Simulation summary

* wz-Al0.67Sc0.33N with a cation-site Gd concentration of 12.5%, no applied stress, one SQS realization with cell contents Al26Sc16Gd6N48, uniformly poled (one domain): r²SCAN+rVV10 clamped-ion e33 -0.52 C/m2, e33 (internal-strain contribution) 3.13 C/m2, clamped-ion elastic constant C33 341 GPa
* polar orthorhombic HfO2 (S.G. 29, Pca21), 1.56% O site vacancies, uncompensated, (001) film at -2% biaxial strain, Hf32O63 cell, uniform polarization reversal through the tetragonal structure: HSE06 on r²SCAN+rVV10 geometries (remark: not checked against measurements) polarization switching barrier 77.9 meV per formula unit
* F2 adsorbed on fluorinated wurtzite ZnO(10-10), with 11.9 F per nm², coverage 0.75 per nm², intact: r²SCAN+rVV10 (remark: the surface is metastable, as it has a lower form; at best metastable, as a reacted form is lower in r2SCAN+rVV10) net Bader charge of the adsorbate -0.03 e, shift in the local vacuum level above the surface upon adsorption -0.03 eV
* wurtzite AlN with Be on 8.33% of the cation sites and Si on 8.33% of the cation sites, stress-free, one quasi-random Al40Be4Si4N48 cell: DFT-r2SCAN low-frequency dielectric constant for E ⊥ c, clamped cell 8.18, static relative permittivity εr along c at constant strain 9.76
* an isolated pair of neutral Mg and Au atoms, lowest electronic state found, relative to the separate atoms: scalar-relativistic ωB97M-V (remark: not checked against measurements) pair interaction energy at an interatomic distance of 0.6 Å 782.4 eV, pair interaction energy at an interatomic distance of 0.7 Å 462.6 eV, pair interaction energy at an interatomic distance of 0.8 Å 286.1 eV, pair interaction energy at an interatomic distance of 0.9 Å 181.9 eV, pair interaction energy at an interatomic distance of 1 Å 117.8 eV, pair interaction energy at an interatomic distance of 1.1 Å 76.18 eV
* a 4-atom Au cluster on Ru(0001), with a quarter layer of O in hcp hollows (2×2), lowest form found, unreacted with the surface: DFT-PBEsol (remark: the same calculation in r2SCAN+rVV10 missed its lab check; a larger cell may hold a lower, longer shape) Eb/n relative to isolated adatoms (positive = attractive) 0.18 eV, E_detach (one atom to an isolated adatom) 0.29 eV, formation energy per metal atom (reference: bulk metal) 0.41 eV, Eb = (E_slab + n E_atom − E_cluster/slab)/n 3.32 eV, dissociation energy into adsorbed 2-atom and 2-atom clusters 0.39 eV
* one Ge dopant at a first-layer Pd lattice site of the Pd(100) slab: BEEF-vdW on rescaled rev-vdW-DF2 geometries (remark: the same calculation in rev-vdW-DF2 missed its lab check on pure metals) Ge-for-Pd substitution energy vs. solid germanium and palladium -1.86 eV, ΔE_seg (this site minus the equivalent site at 3.9 Å depth) -0.22 eV
* tantalum in Im-3m, self-supporting film (orientation (110), thickness 0.7 nm), slab of 3 atomic layers, ordered O adlayer (6.5 atoms/nm²) on the top surface, 300 K, transport along [001]: RPBE on rescaled r²SCAN geometries (remark: not checked against measurements) ballistic conductance per unit width 9.60 G₀/nm, Sharvin conductance per unit cross section GSh/A 1.05 ×10¹⁵ S/m², ballistic conductance per unit area relative to bulk 0.603, electrical conductivity normalized to the bulk value for the same constant relaxation time 0.440, ballistic conductance normalised by that of the bare film for the same transport direction 0.580
* amorphous In-Ga-O with In:Ga = 1:1, Ga atom (bonded to 4 O; to 5 O without the defect; 2.16 Å from the defect) at an O vacancy holding two H (charge +2; as one H on metal and a hydroxyl; the missing O was bonded to 1 In and 2 Ga; nearest metals In at 2.0 Å, Ga at 2.2 Å, Ga at 2.2 Å, Ga at 3.2 Å and In at 3.3 Å): LAK on r²SCAN geometries (remark: such values missed their lab check; a learned potential made the glass; the structure isn't a minimum in HSE06) gallium-71 quadrupolar coupling C_Q 28.7 MHz
* Ta2C in P-3m1, dissolved Ru, rich limits set by the pure elements or spontaneous vacancies, ignoring other compounds: optB86b-vdW on r²SCAN geometries (remark: not checked against measurements; a lower, disordered structure isn't counted; this route is in doubt) equilibrium interstitial diffusion activation energy Q in the Ta-rich limit, measured from its lowest-energy site 7.01 eV, equilibrium interstitial diffusion activation energy Q in the C-rich limit, measured from its lowest-energy site 8.00 eV
* m-hafnium oxide, selenium replacing oxygen (Se_O), O site with Hf coordination number 3 and average bond distance 2.08 Å, supercell moment 1 μB for charge +1, 0 μB for charge 0: DFT-r2SCAN (remark: it has rearranged away from the named sites; one charge is never the lowest (negative U); such values missed their lab check) luminescence band width at 0 K for capture of an electron by the defect with charge +1 0.52 eV
* amorphous SiO2 film surface with an areal OH density of 4.1/nm², MoCl5 adsorbed on a full inhibitor layer of (3-aminopropyl)triethoxysilane (bound by APTES + H* → SiC7H18NO2* + C2H6O; 1.4 per nm²), A = 1.45 nm² per cell: r²SCAN+rVV10 (remark: one patch of a glass that a learned potential made; the slab has a lower form) shortest Cl–O distance between the molecule and the surface (Cl in the molecule, O in the surface) 3.08 Å, vertical position of the precursor's Mo atom relative to the topmost non-hydrogen atom of the unperturbed layer, positive above 0.2 Å, q_Bader of the adsorbed molecule -0.02 e
* the gas-phase dissociative electron attachment e⁻ + MoOCl(OtBu) → MoOCl + OtBu⁻: ωB97M-V//ωB97X-D3(BJ) (remark: not checked against measurements) thermodynamic threshold energy at 0 K 2.47 eV
* gas-phase dissociative ionization e⁻ + AlMe(nPr) → Al(nPr) + CH3⁺ + 2 e⁻: PBE0-D3(BJ)//ωB97X-D3(BJ) (remark: not checked against measurements) thermodynamic threshold energy at 0 K 12.01 eV
* NH adsorbed on CoSi(100) exposing both Co and Si atoms: rev-vdW-DF2 net Bader charge of the adsorbate -1.35 e, adsorbate-induced work function change, one adsorbate per 1.17 nm² -0.27 eV, maximum harmonic vibrational wavenumber of the adsorbate 3386 1/cm
* H_O substitutional defect in the TaN(001)/m-HfO2(001)/TaN(001) heterostructure, 2.3 Å from the terminating plane of the electrode at interface 1, local bonding 2 Hf + 1 Ta, density per area 7.5×10¹³ cm⁻²: DFT-PBEsol (remark: one site in one model; the defect moves or rebonds away from this site; includes a wider rearrangement of the stack; another form of the defect shifts it differently; only its sign was checked against measurements) change in the barrier to electrons at the gate electrode (positive when the effective work function goes up) -0.16 eV
* bimolecular gas-phase abstraction step CH3 + SiCl4 → CH3Cl + SiCl3: transition-state theory with Eckart tunneling on PBE0-D3(BJ)//ωB97X-D3(BJ) log₁₀[k∞(100 °C)/(cm³ molec⁻¹ s⁻¹)] -27.4, log₁₀[k∞(200 °C)/(cm³ molec⁻¹ s⁻¹)] -24.1, log₁₀[k∞(300 °C)/(cm³ molec⁻¹ s⁻¹)] -22.0, log₁₀[k∞(400 °C)/(cm³ molec⁻¹ s⁻¹)] -20.5
* Si-site Ni at the (011) twin boundary in NiSi (MnP structure type), one antisite atom per 0.66 nm²: DFT-PBEsol (remark: not checked against measurements) energy of the solute at its most stable segregation site minus that on a substitutional site in bulk NiSi 0.09 eV
* splitting of surface-bound CHNH into surface-bound HCN and one hydrogen adatom on the silicon/titanium-terminated (131) face of C54 TiSi2 (a-axis shortest, c-axis longest): rev-vdW-DF2 (remark: not checked against measurements; the surface itself rearranges) ΔrE for separately adsorbed species 0.35 eV
* the gas-phase reaction Si(CH3)2(N(CH3)2)2 + Si(NH2)(OSiH3)3 → Si(CH3)2(N(CH3)2)(NHSi(OSiH3)3) + HN(CH3)2, second reactant: a molecular model of an amino group on oxide; surface modeled: silicon oxynitride: ωB97M-V//ωB97X-D3(BJ) (remark: not checked against measurements) enthalpy of reaction at 298 K -29.2 kJ/mol, ΔrG(100 °C, 1 bar) -10.9 kJ/mol, ΔrG(200 °C, 1 bar) -6.8 kJ/mol, ΔrG(300 °C, 1 bar) -2.8 kJ/mol, ΔrG(400 °C, 1 bar) 1.1 kJ/mol
* P-doped silica glass (PSG, atomic P/Si = 1/8, Si32P4O74 supercell), reaction P=O + HF → P(F)-OH of one molecule with one P=O bond, at one 1.45 Å double bond between the attacked P (bonded to 4 O) and O (bonded to 1 P), selected for its low transition state: PBE0-D3(BJ) on r²SCAN+rVV10 geometries (remark: the same calculation in r2SCAN+rVV10 missed its lab check on reaction energies; the glass is a bond-switching model) overall reaction energy from the free gas molecule and guest-free glass to the product (negative if downhill) -0.09 eV
* the reaction SiHCl2* → SiCl2* + H* on Rh(111): r²SCAN+rVV10//rev-vdW-DF2 (remark: the same calculation in rev-vdW-DF2 missed its lab check; the saddle is mainly another motion than the bond's breaking; the slab's lower magnetic state isn't used) transition-state energy relative to the adsorbed reactant 0.18 eV
* indium gallium zinc oxide in R3m, oxygen monovacancy (V_O), ordered model, O site with 1 Ga and 3 In nearest neighbors, neutral defect density 1e20 cm⁻³, at 300 K in the relaxation time approximation: HSE06 (partly with r²SCAN force constants) + T-matrix and Boltzmann transport (remark: the same calculation in r2SCAN missed its lab check; the real, disordered material conducts heat much less well; a lower structure may have been missed; this charge state may not be the stable one) phonon frequency at 50% cumulative lattice thermal conductivity 1.3 THz, MFP at the 50% point of the phonon thermal conductivity accumulation function 210 nm
* gaseous SiH4, name: silane: binary-encounter-Bethe (BEB) theory on Hartree-Fock orbitals with an ωB97M-V threshold (remark: not checked against measurements) total electron ionization cross section at 200 eV 3.47 Å², total electron ionization cross section at 500 eV 1.91 Å², total electron ionization cross section at 1000 eV 1.13 Å²
* a-Al2O3-coated a-InGaZnO4, In atom (bonded to 5 O at 2.02 to 2.32 Å; 2.5 Å into the amorphous InGaZnO4 from the interface) in a stack: DFT-HSE06 (remark: one small model of the interface) ground-state intrinsic atomic orbital (IAO) charge on the indium atom 1.25 e
* hydroxyl-covered α-Al2O3(0001) surface bearing 15.3 bridging OH groups nm⁻², reaction O-H* + Hf(OtBu)4 → O-Hf(OtBu)3* + tBuOH (first ligand exchange), A = 1.37 nm² per surface cell: transition-state theory on r²SCAN+rVV10 (remark: this method missed its lab check on barriers; crowded by its periodic images) log₁₀ of the first-order rate constant for reaction from the adsorbed state, in s⁻¹, at 100 °C 8.8, log₁₀ of the first-order rate constant for reaction from the adsorbed state, in s⁻¹, at 200 °C 9.6, log₁₀ of the first-order rate constant for reaction from the adsorbed state, in s⁻¹, at 300 °C 10.2, log₁₀ of the first-order rate constant for reaction from the adsorbed state, in s⁻¹, at 400 °C 10.6
* the reaction CH3C(CH2)N* → CH3C(CH)N* + H* on Ni(111): harmonic transition-state theory on RPBE//rev-vdW-DF2 log10 k_fwd (s⁻¹) at 200 °C 7.6, log10 k_fwd (s⁻¹) at 300 °C 8.6, log10 k_fwd (s⁻¹) at 400 °C 9.3, log10 of the reverse rate constant in s⁻¹ at 300 °C, per site at unit coverages 8.4
* an isolated pair of neutral Mn and Ni atoms, lowest electronic state found, spin-unrestricted: scalar-relativistic r²SCAN ⟨S**2⟩ at r = 0.6 Å 8.75, ⟨S**2⟩ at r = 0.7 Å 3.78, ⟨S**2⟩ at r = 0.8 Å 3.78, ⟨S**2⟩ at r = 0.9 Å 0.94, ⟨S**2⟩ at r = 1 Å 0.81, ⟨S**2⟩ at r = 1.1 Å 0.76
* shorted MIM capacitor with a wurtzite Al0.67Sc0.33N(0001) dielectric and Pt(111) electrodes, 8 cation planes thick, ordered alloy with zigzag chains of the rarer cation, fcc Pt strained to fit the film, abrupt single-domain model, with 1/3 N added for each outermost cation at its top interface, polarized toward the top interface: RPBE on r²SCAN+rVV10 geometries (remark: the same calculation in HSE06 missed its lab check) n-type SBH (polarization away from the interface) 1.61 eV, electron injection barrier at the electrode to which the polarization points 1.94 eV, hole Schottky barrier height with polarization pointing away from the interface 1.36 eV, hole injection barrier at the electrode to which the polarization points 1.02 eV
* CrB-type vanadium monoboride, r2SCAN-optimized geometry with lattice parameters c < a < b: r²SCAN + Boltzmann transport with a constant mean free path (remark: not checked against measurements) transverse orbital magnetoresistance ratio averaged over three axes for field times mean free path of 100 T nm 1.4 %, transverse orbital magnetoresistance ratio averaged over three axes for field times mean free path of 1000 T nm 47 %, longitudinal Lorentz-force magnetoresistance Δρ/ρ0 (three-axis mean, B × mean free path = 100 T nm) 0.96 %, longitudinal Lorentz-force magnetoresistance Δρ/ρ0 (three-axis mean, B × mean free path = 1000 T nm) 30 %
* gas-phase reaction IrCp(CO)2 → Ir(CO)2 + Cp: PBE0-D3(BJ) minimum Ir-C distance to the leaving ligand in the reactant 2.244 Å, longest Ir-C bond length to the leaving ligand in the reactant 2.286 Å, cumulative Wiberg-Mayer bond order of the leaving ligand to the remaining fragment 1.05, q_Bader(LG), reactant (LG = leaving group) -0.17 e, electronic dissociation energy with fragments kept at their geometries in the reactant 513 kJ/mol
* Si2N2O on a Si(001) substrate, Si dangling bond (backed by three Si, a centre of the Pb family) near the interface, 0.9 angstroms inside the silicon from interface 1: DFT-HSE06 (remark: one site in one model; this method failed its lab check) optical (vertical) transition level ε_opt(0→-1) above the valence band edge of Si 1.35 eV, relaxation energy after the vertical transition from charge 0 to -1 0.25 eV, optical (vertical) transition level ε_opt(-1→0) above the valence band edge of Si 0.68 eV, relaxation energy after the vertical transition from charge -1 to 0 0.42 eV, ΔQ = (Σ mi ΔR_i²)^½ between charge states 0 and -1 2.5 amu^½ Å